free-standing HfO2 slab (parent phase: monoclinic P21/c, orientation: (-111), cation layers: 6), bare, doped with 1 La for Hf and 1 interstitial H per 44 Å² cell, dopants in the outermost cation layer by one-shot HSE06 on r2SCAN+rVV10 orbitals and geometries (remark: not checked against measurements; the k-mesh can miss a band edge) => ionization potential (IP) at the face nearest the dopants 6.21 eV, IP (far surface) 7.60 eV, χ (dopant-side surface) 0.88 eV, electron affinity (E_vac − EC), far face 2.26 eV, calculated VBM–CBM gap (counting any surface states) 5.33 eV